Calculated properties

LDA predicts that Mg₂Cd₂ZnHgO₆ (Cm, #8) has an energy of mixing from MgCdZnO3 and MgCdHgO3 in the Cm structure of 3.801 meV/atom.